Computed values

r²SCAN run on triclinic SrCa₂TeO₆ (#2) finished: density = 4.40 g/cm³, cohesive energy = 5.10 eV/atom
r²SCAN run on orthorhombic AgIn (#51) finished: magnetic moment = 0.00 μB/atom
GGA-PBE run on HgTa2O6 (P21/c) finished: formation energy = -2.28 eV/atom
DD-r2SCANH with spin-orbit coupling run on orthorhombic Hg₃S₂Cl₂ (#22) finished: theoretical band gap = 4.14 eV [measured: Hg3S2Cl2 (I213): band gap 2.56 eV (indirect)]
an optimally tuned hybrid (PBE-based, with a spin-orbit correction) run on vacancy-ordered double perovskite Cs₂TeBr₆ (#225) finished: theoretical excess of the least direct gap over the band gap, by the optimally tuned hybrid = 0.28 eV
r2SCAN+rVV10 run on rhombohedral Na₂LaYS₄ (#166) finished: magnetic moment = 0.00 μB/atom
r2SCAN+U run on MnFeGaO4 (Imma) finished: volume = 10.8 Å³/atom
GGA-PBE run on hexagonal LiReO₄ (#186) finished: density = 2.76 g/cm³, energy above competing phases = -193 meV/atom, cohesive energy = 5.59 eV/atom [measured: LiReO4 (P-1): density 4.81 g/cm³]
r²SCAN run on Ti2NbZnAl6 (Cmmm), no spin finished: formation energy = -0.41 eV/atom
a learned potential, harmonic, on a structure that the potential relaxed and DFT didn't run on RbYTe4 (P4/nbm), element: Rb finished: lowest optical phonon at Γ (negative if imaginary) by a learned potential = 48 cm⁻¹, highest phonon at Γ without the LO shift by a learned potential = 185 cm⁻¹, lowest phonon among the waves that double the cell (negative if imaginary) by a learned potential = 21 cm⁻¹, most imaginary phonon (negative, or 0 if there is none) by a learned potential = 0 cm⁻¹, top of the phonon spectrum by a learned potential = 187 cm⁻¹, mean phonon frequency by a learned potential = 102 cm⁻¹
r2SCAN+U run on Cr2Ti3Nb2O13 (P2/m) finished: formation energy = -2.86 eV/atom
the RPA on formation and cohesion (on PBEsol's orbitals) run on RbSnAs (P63mc) finished: cohesive energy by the RPA = 2.68 eV per atom
r2SCAN+rVV10 run on cubic CsHgBr₃ (#221) finished: magnetic moment = 0.00 μB/atom
GGA-PBE run on MgB2C2 (P-3m1) finished: density = 3.11 g/cm³, energy above competing phases = 193 meV/atom, cohesive energy = 5.90 eV/atom
HSEsol run on tetragonal RbCaAs (#129) finished: theoretical band gap = 2.05 eV
r²SCAN run on Li9Ti2Ag7 (P4mm) finished: volume = 16.4 Å³/atom